Simulation summary

## V2Co2Pd (P4/mbm)
r2SCAN meta-GGA results
states at the Fermi level per eV per atom of its element (V 3d): 0.91
states at the Fermi level per eV per atom of its element (Co 3d): 0.45
states at the Fermi level per eV per atom of its element (Pd 4d): 0.31

## V2CoIr2CuAl2 (P-4m2)
r2SCAN meta-GGA results
states at the Fermi level per eV per atom of its element (V 3d): 0.68
states at the Fermi level per eV per atom of its element (Co 3d): 0.21
states at the Fermi level per eV per atom of its element (Ir 5d): 0.11
states at the Fermi level per eV per atom of its element (Cu 3d): 0.14
states at the Fermi level per eV per atom of its element (Al 3p): 0.089

## GaNi₆B₂ (Immm, No. 71)
r2SCAN meta-GGA results
states at the Fermi level per eV per atom of its element (Ni 3d): 0.45
states at the Fermi level per eV per atom of its element (Ga 4s): 0.036
states at the Fermi level per eV per atom of its element (Ga 4p): 0.19
states at the Fermi level per eV per atom of its element (B 2p): 0.20

## CrCuKSe₂S (P2₁/m, No. 11)
r2SCAN meta-GGA results
states at the Fermi level per eV per atom of its element (Cu 3d): 0.35
states at the Fermi level per eV per atom of its element (Cr 3d): 0.19
states at the Fermi level per eV per atom of its element (Se 4p): 0.44
states at the Fermi level per eV per atom of its element (S 3p): 0.18

## NiZr₂ (C2/m, No. 12)
r2SCAN meta-GGA results
states at the Fermi level per eV per atom of its element (Zr 4d): 0.96
states at the Fermi level per eV per atom of its element (Ni 3d): 0.39

## CuRhNiTa (I4̄m2, No. 119)
r2SCAN meta-GGA results
states at the Fermi level per eV per atom of its element (Ta 5d): 0.59
states at the Fermi level per eV per atom of its element (Ni 3d): 0.36
states at the Fermi level per eV per atom of its element (Rh 4d): 0.33
states at the Fermi level per eV per atom of its element (Cu 3d): 0.13

## TiV5Mn4 (P4/mmm)
r2SCAN meta-GGA results
states at the Fermi level per eV per atom of its element (Ti 3d): 0.76
states at the Fermi level per eV per atom of its element (V 3d): 0.66
states at the Fermi level per eV per atom of its element (Mn 3d): 0.29

## PtPd₂Co (P4/mmm, No. 123)
r2SCAN meta-GGA results
states at the Fermi level per eV per atom of its element (Co 3d): 1.33
states at the Fermi level per eV per atom of its element (Pd 4d): 0.52
states at the Fermi level per eV per atom of its element (Pt 5d): 0.81

## Ni₉MnSc₂ (P4/mmm, No. 123)
r2SCAN meta-GGA results
states at the Fermi level per eV per atom of its element (Sc 3d): 0.18
states at the Fermi level per eV per atom of its element (Mn 3d): 0.26
states at the Fermi level per eV per atom of its element (Ni 3d): 0.59

## TaCrCuS₄ (Imma, No. 74)
r2SCAN meta-GGA results
states at the Fermi level per eV per atom of its element (Cu 3d): 0.063
states at the Fermi level per eV per atom of its element (Cr 3d): 0.38
states at the Fermi level per eV per atom of its element (Ta 5d): 1.25
states at the Fermi level per eV per atom of its element (S 3p): 0.10

## Cu2TiSn (P4/mmm)
r2SCAN meta-GGA results
states at the Fermi level per eV per atom of its element (Cu 3d): 0.14
states at the Fermi level per eV per atom of its element (Ti 3d): 1.03
states at the Fermi level per eV per atom of its element (Sn 5s): 0.021
states at the Fermi level per eV per atom of its element (Sn 5p): 0.14

## Zn₂CaSi₂ (P4/nmm, No. 129)
r2SCAN meta-GGA results
states at the Fermi level per eV per atom of its element (Ca 3d): 0.12
states at the Fermi level per eV per atom of its element (Zn 3d): 0.011
states at the Fermi level per eV per atom of its element (Si 3p): 0.25